crystal	case	functional	remark	result
a Si vacancy near the interface of SiO2 on Si0.75Ge0.25(110) strained to Si	2.6 Å into the Si0.75Ge0.25 from interface 2, at a site bonded to 2 Ge + 2 Si	DFT-HSE06	one site in one model; includes a wider rearrangement of the stack; this method missed its lab check	(0/-1) charge transition level above the VBM of Si0.75Ge0.25 0.53 eV; depth of the (0/-1) level below the Si0.75Ge0.25 conduction band minimum 0.37 eV; (0/-1) charge transition level above the a-SiO2 VBM 4.39 eV; separation between the amorphous SiO2 conduction-band edge and the 0/-1 trap level, E_C − E_t 3.08 eV
Te on Si's site near the interface of pseudomorphic Si0.75Ge0.25 on Si(001)	Si0.75Ge0.25 side of interface 1, depth 2.1 Å, 4 Si first neighbours	DFT-HSE06	one site in one model; includes a wider rearrangement of the stack; this method missed its lab check	(+2/+1) charge transition level above the VBM of Si0.75Ge0.25 0.51 eV; depth of the (+2/+1) level below the Si0.75Ge0.25 conduction band minimum 0.40 eV; ε(+2/+1) − E_VBM, Si 0.77 eV; energy from the +2/+1 defect level up to the conduction band minimum of silicon 0.36 eV; (+1/0) charge transition level above the VBM of Si0.75Ge0.25 0.74 eV; depth of the (+1/0) level below the Si0.75Ge0.25 conduction band minimum 0.17 eV